| Crystal | Case | Theory | Remark | Initial-state Ga 1s core-level shift (CLS) from the mean Ga binding energy in the defect-free film [eV] | Defect-induced initial-state shift in the Ga 1s binding energy of the same atom [eV] |
|---|---|---|---|---|---|
| InGaZnO₄ (amorphous, low density, 4.75 g/cm³) | Ga atom (bonded to 4 O; 3.95 Å from the defect) at an O vacancy (charge +2; the missing O was bonded to 2 In, 1 Ga and 1 Zn; nearest metals Ga at 2.1 Å, In at 2.2 Å, In at 2.7 Å, Zn at 2.9 Å and Ga at 3.1 Å) | DFT (r2SCAN) | not checked against measurements; a learned potential made the glass; includes a lasting rearrangement of the glass; without the cell's charged background, about 0.2 eV higher per unit of positive charge; with the core hole its sign may differ | 0.36 | 0.12 |